Calculated properties

formula, space group, method, result
tetragonal Co₂MoAl, P4/mmm, r²SCAN, G 121 GPa; Young's modulus of elasticity 294 GPa; negative ratio of transverse to axial strain 0.21; ρ 8.09 g/cm³; incompressibility K 168 GPa; universal anisotropic index 0.87
cubic Nd₃Tl, Pm3̄m, r²SCAN, free-carrier plasma energy without interband screening 3.10 eV; lowest volume plasmon energy Ep 10.72 eV; −ε1/ε2 at 633 nm 0.40; percentage of solar radiation absorbed by an opaque slab 40 %; luminous transmittance of a 10 nm thick film 26 %; average imaginary part of the interband relative permittivity (800–2500 nm) 38
tetragonal Hf₂Pt₉Ga, P4/mmm, r²SCAN, ε2^inter(3 eV) 24; ε2^inter(5 eV) 11
Gd2Au2Sn, P4/mbm, HSE06, computed band gap 0.00 eV